Relaxed structures from a DFT study of C on Si's site near the interface of nitrided SiO2 on the polar faces of 4H-SiC

They can include metastable forms and reference structures, such as a clean host or a free molecule. Learned potentials proposed many of the starting structures, and made any amorphous part.

A periodic cell (C84H3N13O62Si121, charge -1, net moment 1 μB), relaxed in r2SCAN:
283
Lattice="11.0972 0 0 -0.4268 11.089 0 -0.4669 -0.38 26.8402" pbc="T T T"
C 8.005 0.706 0.6
C 2.051 2.104 0.743
C 6.321 6.622 0.701
C 3.313 7.331 0.725
C 10.139 2.968 0.816
C 1.219 5.121 0.856
C 0.28 8.149 0.895
N 8.416 8.856 0.936
N 5.424 9.632 0.915
N 5.029 1.433 0.95
N 7.128 3.652 0.981
N 4.202 4.327 0.964
N 9.259 5.904 0.986
N 2.482 10.324 0.986
N 10.571 11.048 0.953
Si 7.133 10.044 1.314
Si 1.598 0.378 1.402
Si 9.749 1.172 1.357
Si 6.707 1.951 1.362
Si 3.777 2.64 1.376
Si 0.774 3.398 1.427
Si 8.806 4.212 1.42
Si 5.86 4.827 1.392
Si 2.952 5.566 1.425
Si -0.115 6.428 1.386
Si 8.082 7.167 1.4
Si 5.024 7.947 1.353
Si 1.965 8.619 1.373
Si 10.127 9.343 1.361
Si 4.154 10.819 1.399
C 7.139 10.079 3.236
C 1.594 0.432 3.289
C 9.69 1.188 3.255
C 6.728 1.911 3.26
C 3.727 2.645 3.276
C 0.756 3.387 3.3
C 8.849 4.148 3.298
C 5.868 4.888 3.286
C 2.891 5.612 3.302
C -0.107 6.348 3.299
C 7.987 7.11 3.284
C 5.003 7.837 3.252
C 2.045 8.565 3.288
C 10.112 9.329 3.291
C 4.161 10.793 3.289
Si 6.29 0.197 3.903
Si 3.301 0.923 3.913
Si 0.31 1.659 3.901
Si 8.422 2.417 3.898
Si 5.441 3.149 3.896
Si 2.462 3.882 3.916
Si 10.564 4.634 3.91
Si 7.569 5.382 3.912
Si 4.592 6.113 3.906
Si 1.599 6.848 3.905
Si 9.711 7.598 3.905
Si 6.714 8.347 3.886
Si 3.726 9.068 3.911
Si 0.734 9.785 3.901
Si 8.842 10.545 3.897
C 6.285 0.188 5.808
C 3.3 0.92 5.811
C 0.307 1.654 5.798
C 8.419 2.403 5.798
C 5.441 3.142 5.795
C 2.454 3.878 5.807
C 10.557 4.616 5.805
C 7.564 5.37 5.805
C 4.588 6.107 5.803
C 1.596 6.835 5.809
C 9.695 7.58 5.805
C 6.708 8.327 5.796
C 3.729 9.055 5.816
C 0.738 9.783 5.803
C 8.836 10.534 5.8
Si 1.589 0.415 6.409
Si 9.694 1.161 6.409
Si 6.715 1.909 6.423
Si 3.735 2.647 6.415
Si 0.74 3.382 6.41
Si 8.843 4.133 6.406
Si 5.861 4.869 6.421
Si 2.882 5.608 6.416
Si -0.119 6.348 6.41
Si 7.989 7.091 6.422
Si 5.006 7.826 6.43
Si 2.018 8.556 6.431
Si 10.123 9.303 6.419
Si 7.134 10.045 6.426
Si 4.152 10.777 6.432
C 1.588 0.404 8.294
C 9.693 1.146 8.291
C 6.711 1.902 8.319
C 3.738 2.641 8.3
C 0.74 3.375 8.3
C 8.832 4.128 8.287
C 5.854 4.858 8.318
C 2.883 5.599 8.303
C -0.128 6.345 8.296
C 7.985 7.079 8.323
C 4.998 7.811 8.326
C 2.011 8.547 8.336
C 10.122 9.296 8.319
C 7.128 10.031 8.323
C 4.145 10.766 8.331
Si -0.115 -0.069 8.94
Si 7.99 0.666 8.942
Si 5.002 1.404 8.947
Si 2.038 2.117 8.892
Si 10.097 2.877 8.875
Si 7.136 3.63 8.941
Si 4.149 4.363 8.949
Si 1.167 5.131 8.893
Si 9.272 5.84 8.935
Si 8.416 8.806 8.944
Si 6.276 6.58 8.95
Si 3.292 7.314 8.962
Si 0.296 8.057 8.954
Si 5.422 9.528 8.957
Si 2.432 10.271 8.96
C 10.085 2.865 10.729
C -0.111 -0.068 10.849
C 7.989 0.66 10.843
C 4.993 1.394 10.846
C 2.044 2.097 10.758
C 7.138 3.625 10.842
C 1.166 5.133 10.759
C 9.271 5.826 10.843
C 8.415 8.804 10.841
C 4.146 4.354 10.863
C 6.273 6.569 10.851
C 3.28 7.298 10.874
C 0.28 8.045 10.867
C 5.413 9.508 10.861
C 2.422 10.258 10.874
Si 0.732 3.362 11.16
Si 9.708 1.172 11.446
Si 6.701 1.898 11.449
Si 8.865 4.089 11.449
Si 7.988 7.072 11.438
Si 1.587 0.421 11.505
Si 3.703 2.626 11.466
Si 5.861 4.845 11.486
Si 2.845 5.565 11.491
Si -0.122 6.302 11.487
Si 4.984 7.773 11.505
Si 1.984 8.524 11.49
Si 10.119 9.307 11.476
Si 7.121 10.022 11.458
Si 4.139 10.75 11.466
C 0.729 3.348 12.886
C 6.683 1.897 13.32
C 7.991 7.073 13.302
C 7.112 10.022 13.345
C 9.723 1.19 13.351
C 3.681 2.625 13.378
C 8.896 4.066 13.378
C 5.893 4.84 13.406
C 2.819 5.52 13.428
C -0.132 6.272 13.44
C 4.963 7.733 13.438
C 1.965 8.509 13.377
C 10.11 9.33 13.387
C 4.134 10.726 13.356
C 1.585 0.434 13.5
Si 6.256 0.167 13.94
Si 0.356 1.858 13.91
Si 2.209 3.755 13.897
Si -0.377 4.403 13.912
Si 7.647 5.346 13.922
Si 9.671 7.599 13.945
Si 3.68 9 13.941
Si 8.805 10.567 13.949
Si 3.326 0.898 14.005
Si 8.401 2.371 13.951
Si 5.415 3.129 13.994
Si 6.697 8.278 13.98
Si 4.539 5.965 14.075
Si 1.563 6.755 14.065
Si 0.711 9.761 14.076
C 0.738 3.32 15.207
O 7.905 5.479 15.539
H 6.718 8.276 15.461
O 3.622 0.952 15.633
O 8.374 2.181 15.595
O 3.475 8.96 15.568
O 8.561 10.736 15.588
N 6.3 0.386 15.684
O 4.504 5.63 15.715
N 9.485 7.794 15.653
N 5.36 3.067 15.754
N 1.623 6.814 15.838
N 0.72 9.441 15.829
Si 7.915 0.732 16.206
Si 5.05 1.426 16.284
H 0.726 3.292 16.297
Si 2.119 8.45 16.298
Si 8.957 6.343 16.408
O 10.324 5.448 16.63
Si 4.994 4.442 16.74
Si 10.456 8.772 16.692
Si 0.582 6.249 17.108
O 6.151 5.105 17.657
O 8.212 6.793 17.741
O 0.005 7.66 17.703
O 7.89 0.788 17.791
O 2.565 8.419 17.829
O 9.712 9.645 17.83
O 4.91 1.431 17.898
O 3.956 3.859 17.893
O 1.131 5.586 18.494
Si 6.895 6.255 18.499
O 5.928 7.533 18.727
O 0.282 0.569 18.791
Si 4.004 2.48 18.767
O 2.502 1.911 18.936
Si 9.996 10.411 19.219
Si 7.596 0.265 19.285
O 6.031 10.194 19.329
Si 2.444 8.782 19.386
O 2.073 10.358 19.456
Si 1.702 0.68 19.571
O 7.506 5.589 19.818
Si 5.519 8.702 19.772
O 8.569 10.783 19.811
Si 0.712 6.237 19.951
O 3.926 8.663 20.013
O 1.391 7.733 20.062
O 7.346 1.586 20.173
O 4.626 2.555 20.246
O 10.183 6.029 20.208
O -0.382 9.751 20.548
Si 8.793 5.335 20.764
O 8.903 3.707 20.914
O 1.447 5.416 21.14
O 1.334 0.854 21.153
O 6.221 8.288 21.159
Si 7.89 2.528 21.39
Si 5.121 2.306 21.763
Si 0.19 10.627 21.82
O 6.497 3.148 21.961
O 5.379 0.764 22.218
O 8.285 5.945 22.154
O 7.61 10.217 22.189
O 8.614 1.638 22.527
Si 6.61 9.007 22.54
Si 1.258 5.426 22.737
O 1.289 9.891 22.738
O 10.51 -0.093 22.804
O 3.954 2.759 22.753
Si 8.948 0.139 23.051
O -0.336 5.438 23.073
O 5.32 9.55 23.317
O 1.84 4.079 23.374
Si 7.576 6.395 23.517
O 2.034 6.646 23.485
O 7.313 7.965 23.505
Si 5.263 -0.043 23.637
O 6.092 5.689 23.664
Si 3.209 3.49 23.956
O 3.753 -0.211 24.12
Si 1.89 10.169 24.23
C 5.571 4.664 24.344
O 4.217 4.735 24.356
O 8.603 -0.2 24.608
Si 10.176 5.644 24.585
O 8.691 6.248 24.657
O 6.149 0.644 24.818
O 6.189 3.764 24.832
Si 1.705 7.173 24.997
O 1.842 8.766 24.992
O 1.49 0.11 25.134
O 2.709 2.491 25.12
O -0.024 2.04 25.233
O 8.323 2.156 25.341
O 9.982 4.256 25.339
O 0.207 6.579 25.266
Si 7.609 0.701 25.554
Si 1.462 1.612 25.722
Si 9.744 2.751 25.827
O 2.77 6.666 26.123
O 5.928 6.354 26.224
H 0.789 4.722 26.607

A periodic cell (C84H3N13O62Si121, charge -2), relaxed in r2SCAN:
283
Lattice="11.0972 0 0 -0.4268 11.089 0 -0.4669 -0.38 26.8402" pbc="T T T"
C 8.024 0.664 0.599
C 2.064 2.036 0.694
C 3.371 7.324 0.731
C 10.155 2.934 0.782
C 1.226 5.066 0.849
C 6.394 6.63 0.753
C 0.289 8.099 0.862
N 8.435 8.812 0.949
N 5.454 9.581 0.926
N 5.053 1.386 0.951
N 7.182 3.582 1.005
N 4.197 4.261 0.968
N 9.28 5.852 0.983
N 2.505 10.273 0.974
N 10.588 11.002 0.952
Si 5.879 4.788 1.213
Si 9.77 1.133 1.338
Si 1.985 8.561 1.34
Si 7.156 10.003 1.316
Si 1.621 0.328 1.386
Si 6.731 1.903 1.372
Si 3.784 2.588 1.351
Si 0.796 3.345 1.394
Si 8.837 4.16 1.428
Si 2.972 5.527 1.367
Si -0.091 6.388 1.366
Si 8.114 7.114 1.422
Si 5.05 7.891 1.37
Si 10.149 9.291 1.355
Si 4.176 10.768 1.388
C 9.709 1.163 3.246
C 5.891 4.871 3.208
C 7.161 10.053 3.243
C 1.613 0.4 3.282
C 6.744 1.878 3.266
C 3.737 2.61 3.261
C 0.773 3.351 3.281
C 8.873 4.117 3.303
C 2.91 5.592 3.272
C -0.088 6.318 3.294
C 8.021 7.085 3.299
C 5.044 7.812 3.265
C 2.059 8.537 3.281
C 10.133 9.301 3.294
C 4.178 10.761 3.286
Si 6.304 0.168 3.902
Si 3.318 0.895 3.903
Si 0.33 1.631 3.889
Si 8.439 2.389 3.894
Si 5.457 3.14 3.855
Si 2.48 3.861 3.888
Si 10.587 4.607 3.899
Si 7.577 5.354 3.888
Si 4.618 6.08 3.872
Si 1.619 6.822 3.887
Si 9.737 7.57 3.907
Si 6.742 8.322 3.893
Si 3.744 9.035 3.9
Si 0.756 9.755 3.894
Si 8.865 10.52 3.892
C 6.295 0.171 5.811
C 3.312 0.903 5.808
C 0.319 1.637 5.794
C 8.432 2.385 5.798
C 5.452 3.132 5.775
C 2.465 3.864 5.793
C 10.571 4.598 5.803
C 7.573 5.352 5.795
C 4.602 6.088 5.788
C 1.61 6.818 5.804
C 9.712 7.564 5.811
C 6.725 8.313 5.805
C 3.741 9.038 5.814
C 0.751 9.767 5.805
C 8.849 10.52 5.802
Si 1.6 0.401 6.405
Si 9.706 1.147 6.406
Si 6.722 1.898 6.412
Si 3.747 2.635 6.399
Si 0.753 3.367 6.402
Si 8.853 4.119 6.396
Si 5.87 4.855 6.409
Si 2.895 5.593 6.402
Si -0.105 6.332 6.404
Si 8.003 7.075 6.417
Si 5.017 7.809 6.42
Si 2.03 8.54 6.424
Si 10.136 9.289 6.417
Si 7.146 10.033 6.426
Si 4.161 10.761 6.428
C 1.593 0.4 8.297
C 9.698 1.142 8.296
C 6.713 1.899 8.319
C 3.743 2.636 8.296
C 0.746 3.37 8.299
C 8.837 4.123 8.286
C 5.858 4.852 8.316
C 2.889 5.593 8.299
C -0.122 6.339 8.297
C 7.99 7.074 8.325
C 5.003 7.806 8.326
C 2.015 8.542 8.337
C 10.127 9.293 8.324
C 7.132 10.028 8.329
C 4.149 10.761 8.335
Si -0.11 -0.07 8.942
Si 7.992 0.665 8.944
Si 5.004 1.401 8.947
Si 2.043 2.114 8.892
Si 10.101 2.875 8.874
Si 7.139 3.627 8.939
Si 4.152 4.358 8.945
Si 1.173 5.128 8.89
Si 9.276 5.837 8.933
Si 6.279 6.576 8.948
Si 8.418 8.804 8.946
Si 3.296 7.309 8.958
Si 0.299 8.054 8.953
Si 5.425 9.525 8.959
Si 2.436 10.269 8.96
C 10.082 2.873 10.733
C 2.042 2.105 10.764
C 7.135 3.631 10.848
C 1.162 5.14 10.76
C 9.266 5.834 10.844
C 8.41 8.814 10.847
C -0.112 -0.059 10.857
C 7.984 0.669 10.852
C 4.991 1.401 10.854
C 4.142 4.358 10.864
C 6.268 6.575 10.854
C 3.275 7.304 10.875
C 0.276 8.053 10.869
C 5.408 9.515 10.87
C 2.421 10.267 10.88
Si 0.728 3.371 11.164
Si 7.982 7.082 11.438
Si 1.587 0.431 11.514
Si 9.704 1.182 11.451
Si 6.696 1.908 11.461
Si 3.699 2.632 11.476
Si 8.86 4.1 11.453
Si 5.854 4.852 11.488
Si 2.841 5.572 11.49
Si -0.128 6.312 11.487
Si 4.978 7.781 11.508
Si 1.979 8.534 11.49
Si 10.113 9.317 11.48
Si 7.114 10.033 11.469
Si 4.134 10.761 11.479
C 0.718 3.366 12.892
C 6.671 1.917 13.339
C 7.977 7.093 13.302
C 9.712 1.21 13.36
C 3.672 2.64 13.396
C 8.884 4.089 13.389
C 5.876 4.857 13.41
C 2.809 5.537 13.428
C -0.147 6.293 13.441
C 4.949 7.751 13.444
C 1.952 8.53 13.376
C 10.097 9.352 13.392
C 7.096 10.044 13.364
C 4.122 10.747 13.379
C 1.58 0.453 13.52
Si 0.347 1.878 13.919
Si 2.199 3.773 13.903
Si -0.387 4.425 13.921
Si 7.625 5.369 13.923
Si 3.665 9.017 13.95
Si 6.237 0.193 13.973
Si 3.32 0.919 14.047
Si 8.391 2.394 13.958
Si 5.4 3.151 14.018
Si 9.652 7.626 13.954
Si 6.682 8.296 13.986
Si 8.79 10.589 13.963
Si 4.525 5.985 14.084
Si 1.55 6.778 14.05
Si 0.695 9.781 14.085
C 0.73 3.342 15.213
O 7.838 5.53 15.542
H 6.694 8.288 15.467
O 8.367 2.214 15.603
O 3.447 8.982 15.575
O 8.543 10.769 15.605
N 6.276 0.433 15.722
O 3.621 0.987 15.681
O 4.486 5.666 15.726
N 9.428 7.851 15.662
N 5.334 3.111 15.782
N 1.596 6.841 15.814
N 0.691 9.464 15.84
Si 7.899 0.772 16.221
H 0.721 3.316 16.303
Si 2.089 8.467 16.304
Si 5.037 1.485 16.359
Si 8.902 6.387 16.401
O 10.271 5.481 16.534
Si 10.415 8.818 16.713
Si 4.969 4.487 16.77
Si 0.525 6.269 17.043
O 6.145 5.133 17.671
O -0.044 7.667 17.679
O 7.867 0.846 17.803
O 8.209 6.788 17.776
O 2.54 8.405 17.83
O 3.936 3.938 17.943
O 9.708 9.686 17.884
O 4.941 1.564 17.99
O 1.037 5.573 18.407
Si 6.878 6.275 18.533
O 5.913 7.564 18.717
O 0.279 0.625 18.814
O 2.536 1.912 18.938
Si 3.999 2.595 18.887
Si 7.544 0.327 19.292
O 6.009 10.222 19.335
Si 9.975 10.488 19.269
Si 2.406 8.765 19.392
O 2.031 10.342 19.435
Si 1.716 0.698 19.577
O 8.965 -0.191 19.825
Si 5.499 8.722 19.776
O 7.443 5.608 19.871
Si 0.619 6.219 19.867
O 1.336 7.703 20.026
O 3.901 8.663 20.011
O 7.209 1.634 20.174
O 10.087 6.045 20.182
O 4.458 2.806 20.43
O -0.415 9.851 20.608
Si 8.73 5.354 20.83
O 1.341 5.261 20.925
O 8.812 3.719 21.008
O 6.249 8.302 21.136
O 1.395 0.902 21.155
Si 7.78 2.52 21.427
Si 0.237 10.71 21.869
Si 4.919 2.696 22.018
O 6.462 3.198 22.062
O 8.213 6.029 22.204
O 8 9.901 22.226
O 4.829 1.158 22.534
O 8.447 1.486 22.478
Si 1.191 5.259 22.526
Si 6.679 9.025 22.506
O 1.343 9.932 22.714
O 10.597 0.094 22.868
O 1.572 3.773 23.025
O -0.376 5.449 22.958
O 5.5 9.975 22.978
Si 9.007 0.074 23.055
O 4.112 3.59 23.078
O 2.091 6.437 23.167
O 6.968 7.901 23.612
Si 5.142 0.081 23.711
Si 7.741 6.504 23.656
Si 2.812 3.684 24.077
O 6.642 5.388 24.222
Si 1.897 9.878 24.266
O 3.396 10.513 24.312
Si 10.329 5.629 24.535
O 8.542 -0.217 24.592
O 9.024 6.596 24.611
O 1.808 8.366 24.69
O 6.086 0.691 24.895
O 2.594 2.29 24.901
Si 2.076 6.657 24.858
O 2.77 4.978 25.009
O 1.489 -0.122 25.168
O -0.072 1.932 25.224
O 9.844 4.228 25.184
O 8.27 2.159 25.326
O 0.516 6.225 25.262
C 6.091 5.319 25.415
Si 7.577 0.694 25.558
Si 1.427 1.43 25.651
Si 9.725 2.733 25.778
O 5.545 4.318 25.834
O 6.205 6.426 26.136
O 3.091 7.039 26.156
H 0.797 4.679 26.6

A periodic cell (C84H3N13O62Si121, charge -2), relaxed in r2SCAN:
283
Lattice="11.0972 0 0 -0.4268 11.089 0 -0.4669 -0.38 26.8402" pbc="T T T"
C 8.014 0.722 0.6
C 3.308 7.331 0.71
C 2.053 2.112 0.75
C 10.146 2.979 0.799
C 6.399 6.59 0.846
C 1.234 5.124 0.853
C 0.29 8.158 0.883
N 8.421 8.855 0.938
N 5.438 9.683 0.913
N 5.039 1.45 0.953
N 7.143 3.647 0.96
N 4.217 4.34 0.961
N 9.311 5.898 0.985
N 2.494 10.337 0.99
N 10.58 11.053 0.954
Si 5.093 7.9 1.101
Si 9.759 1.179 1.349
Si 7.134 10.046 1.306
Si 1.609 0.379 1.407
Si 6.716 1.961 1.367
Si 3.792 2.659 1.375
Si 0.781 3.41 1.423
Si 8.819 4.223 1.415
Si 5.886 4.862 1.36
Si 2.969 5.585 1.415
Si -0.094 6.439 1.383
Si 8.085 7.135 1.385
Si 1.981 8.616 1.362
Si 10.128 9.336 1.36
Si 4.174 10.823 1.407
C 5.003 7.872 3.22
C 7.151 10.092 3.233
C 1.602 0.444 3.294
C 9.7 1.2 3.252
C 6.737 1.923 3.264
C 3.735 2.66 3.277
C 0.764 3.398 3.298
C 8.861 4.156 3.296
C 5.886 4.9 3.273
C 2.905 5.627 3.296
C -0.09 6.36 3.303
C 8.017 7.118 3.289
C 2.055 8.578 3.286
C 10.122 9.34 3.295
C 4.167 10.812 3.297
Si 6.299 0.203 3.897
Si 3.312 0.936 3.911
Si 0.319 1.67 3.897
Si 8.431 2.428 3.893
Si 5.453 3.171 3.886
Si 2.475 3.902 3.908
Si 10.575 4.649 3.904
Si 7.58 5.4 3.901
Si 4.615 6.159 3.87
Si 1.616 6.863 3.897
Si 9.72 7.607 3.904
Si 6.703 8.346 3.851
Si 3.751 9.068 3.891
Si 0.746 9.791 3.895
Si 8.849 10.551 3.889
C 6.293 0.198 5.809
C 3.306 0.934 5.814
C 0.314 1.665 5.799
C 8.428 2.413 5.799
C 5.448 3.154 5.794
C 2.461 3.891 5.806
C 10.566 4.627 5.806
C 7.574 5.379 5.804
C 4.598 6.118 5.793
C 1.607 6.847 5.811
C 9.708 7.591 5.811
C 6.717 8.337 5.789
C 3.733 9.07 5.818
C 0.746 9.794 5.806
C 8.844 10.546 5.801
Si 1.596 0.425 6.404
Si 9.701 1.17 6.404
Si 6.721 1.919 6.415
Si 3.743 2.659 6.408
Si 0.749 3.394 6.405
Si 8.85 4.144 6.399
Si 5.867 4.884 6.409
Si 2.896 5.622 6.404
Si -0.108 6.36 6.405
Si 7.996 7.104 6.41
Si 5.014 7.839 6.412
Si 2.029 8.569 6.425
Si 10.132 9.312 6.413
Si 7.14 10.05 6.415
Si 4.157 10.785 6.425
C 1.593 0.412 8.297
C 9.699 1.155 8.293
C 6.716 1.911 8.32
C 3.744 2.651 8.302
C 0.746 3.384 8.302
C 8.839 4.136 8.289
C 5.86 4.867 8.318
C 2.89 5.608 8.303
C -0.121 6.353 8.299
C 7.992 7.088 8.323
C 5.004 7.82 8.325
C 2.016 8.555 8.339
C 10.129 9.305 8.323
C 7.134 10.039 8.323
C 4.15 10.776 8.335
Si -0.109 -0.061 8.937
Si 7.995 0.673 8.937
Si 5.007 1.412 8.943
Si 2.044 2.125 8.889
Si 10.102 2.885 8.872
Si 7.141 3.639 8.935
Si 4.155 4.373 8.944
Si 1.175 5.14 8.89
Si 9.278 5.849 8.931
Si 6.281 6.59 8.944
Si 8.421 8.813 8.94
Si 3.299 7.323 8.957
Si 0.302 8.065 8.951
Si 5.427 9.535 8.951
Si 2.438 10.279 8.957
C 10.089 2.872 10.731
C 7.992 0.666 10.844
C 4.997 1.399 10.849
C 2.047 2.103 10.76
C 7.142 3.631 10.844
C 1.17 5.139 10.763
C 9.274 5.832 10.845
C 8.419 8.81 10.844
C -0.108 -0.063 10.854
C 4.15 4.36 10.865
C 6.276 6.576 10.854
C 3.283 7.304 10.878
C 0.283 8.05 10.871
C 5.417 9.513 10.863
C 2.425 10.263 10.879
Si 0.735 3.368 11.159
Si 9.711 1.178 11.444
Si 6.705 1.904 11.446
Si 8.867 4.095 11.447
Si 7.991 7.078 11.438
Si 1.59 0.426 11.504
Si 3.706 2.631 11.464
Si 5.864 4.851 11.482
Si 2.849 5.572 11.491
Si -0.12 6.308 11.487
Si 4.987 7.78 11.505
Si 1.987 8.529 11.492
Si 10.121 9.311 11.477
Si 7.124 10.028 11.455
Si 4.142 10.755 11.465
C 0.731 3.352 12.888
C 6.686 1.9 13.322
C 7.991 7.077 13.307
C 7.114 10.026 13.346
C 9.724 1.194 13.354
C 3.683 2.628 13.38
C 8.896 4.07 13.383
C 5.893 4.844 13.407
C 2.822 5.524 13.436
C -0.134 6.275 13.447
C 4.964 7.738 13.445
C 1.964 8.51 13.387
C 10.111 9.331 13.394
C 4.134 10.727 13.361
C 1.585 0.436 13.507
Si 6.257 0.169 13.938
Si 0.357 1.862 13.911
Si 2.211 3.758 13.898
Si -0.377 4.407 13.914
Si 7.645 5.35 13.924
Si 3.678 9.001 13.95
Si 8.808 10.57 13.947
Si 3.326 0.901 14.005
Si 8.402 2.373 13.951
Si 5.417 3.132 13.992
Si 9.668 7.602 13.956
Si 6.697 8.284 13.981
Si 4.543 5.969 14.08
Si 1.56 6.753 14.072
Si 0.709 9.763 14.085
C 0.739 3.324 15.209
O 7.89 5.484 15.545
H 6.718 8.285 15.463
O 3.623 0.954 15.634
O 8.376 2.179 15.599
O 3.466 8.955 15.58
O 8.568 10.734 15.591
N 6.302 0.385 15.685
O 4.521 5.636 15.725
N 9.472 7.797 15.67
N 5.364 3.067 15.754
N 1.609 6.804 15.849
N 0.711 9.437 15.844
Si 7.918 0.728 16.203
Si 5.053 1.427 16.281
H 0.727 3.296 16.299
Si 2.108 8.438 16.304
Si 8.941 6.343 16.42
O 10.307 5.445 16.64
Si 4.993 4.436 16.743
Si 10.446 8.773 16.712
Si 0.566 6.242 17.125
O 6.149 5.064 17.692
O -0.012 7.652 17.718
O 7.901 0.768 17.789
O 8.195 6.773 17.761
O 2.547 8.383 17.838
O 4.907 1.434 17.896
O 3.925 3.85 17.87
O 9.712 9.644 17.864
O 1.102 5.565 18.513
Si 6.89 6.22 18.534
O 5.901 7.485 18.747
O 0.223 0.588 18.847
Si 3.979 2.476 18.751
O 2.486 1.878 18.915
Si 7.551 0.235 19.266
O 5.989 10.162 19.277
Si 9.956 10.41 19.265
Si 2.402 8.753 19.392
O 2.008 10.325 19.433
Si 1.674 0.666 19.577
Si 5.482 8.678 19.765
O 8.507 10.746 19.842
O 7.523 5.563 19.851
Si 0.708 6.186 19.991
O 3.888 8.654 20.011
O 7.265 1.553 20.148
O 1.35 7.706 20.075
O 4.596 2.579 20.227
O 10.184 5.938 20.28
O -0.414 9.77 20.598
Si 8.779 5.249 20.824
O 8.864 3.612 20.948
O 6.191 8.3 21.145
O 1.358 0.849 21.167
O 1.506 5.391 21.162
Si 7.823 2.443 21.399
Si 5.051 2.322 21.755
Si 0.196 10.643 21.858
O 6.457 3.107 21.993
O 5.293 0.778 22.208
O 8.242 5.802 22.233
O 7.796 9.897 22.327
O 8.476 1.455 22.492
Si 6.564 8.888 22.585
O 3.862 2.792 22.705
O 10.534 -0.032 22.848
Si 1.349 5.496 22.767
O 1.296 9.899 22.766
O 4.874 5.609 22.903
Si 8.953 0.023 23.095
O -0.254 5.426 23.068
O 5.346 9.618 23.309
O 2.032 6.807 23.436
Si 5.247 -0.003 23.647
O 1.995 4.269 23.562
Si 7.617 6.28 23.634
O 6.9 7.684 23.555
C 5.312 5.079 23.895
Si 3.287 3.464 24.036
O 3.75 -0.197 24.165
O 6.574 5.177 24.313
Si 1.88 10.192 24.268
Si 10.238 5.685 24.567
O 8.872 6.523 24.593
O 8.592 -0.212 24.66
O 4.586 4.274 24.69
O 6.151 0.719 24.793
Si 1.733 7.213 24.997
O 1.433 0.135 25.12
O 2.727 2.433 25.125
O 1.841 8.808 25.053
O -0.007 2.147 25.222
O 8.306 2.187 25.308
O 9.838 4.307 25.266
O 0.28 6.549 25.275
Si 7.602 0.727 25.572
Si 1.443 1.626 25.74
Si 9.724 2.8 25.814
O 2.747 6.63 26.099
O 5.39 6.929 26.507
H 0.808 4.733 26.602
